Computed values

lithium niobate (P4mm, no. 99) / PBEsol / strong-absorption onset (α = 10 μm⁻¹): 3.688 eV / power reflection coefficient at 589 nm: 16.93 % / refractive index at a wavelength of 589 nm: 2.398 / optical extinction coefficient at a wavelength of 589 nm: 0.000 / refractive index at a wavelength of 193 nm: 1.193 / optical extinction coefficient at a wavelength of 193 nm: 1.187; vs expt.: LiNbO3 (R3c): refractive index = 2.15 (at 1300 nm)
Sr2HfS4 (I4/mmm, no. 139) / r2SCAN+rVV10 / strong-absorption onset (α = 10 μm⁻¹): 2.479 eV / power reflection coefficient at 589 nm: 24.65 % / refractive index at a wavelength of 589 nm: 2.967 / optical extinction coefficient at a wavelength of 589 nm: 0.119 / refractive index at a wavelength of 193 nm: 2.132 / optical extinction coefficient at a wavelength of 193 nm: 1.367
SrMgAlNbO6 (F-43m, no. 216) / HSE06 / strong-absorption onset (α = 10 μm⁻¹): 5.252 eV / power reflection coefficient at 589 nm: 11.52 % / refractive index at a wavelength of 589 nm: 2.027 / optical extinction coefficient at a wavelength of 589 nm: 0.000 / refractive index at a wavelength of 193 nm: 2.170 / optical extinction coefficient at a wavelength of 193 nm: 1.542
LiRbHgTe (F-43m, no. 216) / r²SCAN / strong-absorption onset (α = 10 μm⁻¹): 2.370 eV / power reflection coefficient at 589 nm: 31.12 % / refractive index at a wavelength of 589 nm: 3.519 / optical extinction coefficient at a wavelength of 589 nm: 0.125 / refractive index at a wavelength of 193 nm: 1.619 / optical extinction coefficient at a wavelength of 193 nm: 1.424
2H-YCuO2 / r²SCAN / strong-absorption onset (α = 10 μm⁻¹): 3.142 eV / power reflection coefficient at 589 nm: 15.77 % / refractive index at a wavelength of 589 nm: 2.317 / optical extinction coefficient at a wavelength of 589 nm: 0.000 / refractive index at a wavelength of 193 nm: 2.077
Be2TeO (Cmmm, no. 65) / mBJ / strong-absorption onset (α = 10 μm⁻¹): 4.011 eV / power reflection coefficient at 589 nm: 18.14 % / refractive index at a wavelength of 589 nm: 2.472 / optical extinction coefficient at a wavelength of 589 nm: 0.155 / refractive index at a wavelength of 193 nm: 2.495 / optical extinction coefficient at a wavelength of 193 nm: 1.842
BaSn2S3 (I4/mmm, no. 139) / r²SCAN / strong-absorption onset (α = 10 μm⁻¹): 1.501 eV / power reflection coefficient at 589 nm: 40.90 % / refractive index at a wavelength of 589 nm: 3.805 / optical extinction coefficient at a wavelength of 589 nm: 1.633 / refractive index at a wavelength of 193 nm: 1.776 / optical extinction coefficient at a wavelength of 193 nm: 1.480
K2TiTeO6 (Fm-3m, no. 225) / mBEEF / strong-absorption onset (α = 10 μm⁻¹): 3.102 eV / power reflection coefficient at 589 nm: 17.07 % / refractive index at a wavelength of 589 nm: 2.408 / optical extinction coefficient at a wavelength of 589 nm: 0.001 / refractive index at a wavelength of 193 nm: 1.574 / optical extinction coefficient at a wavelength of 193 nm: 0.476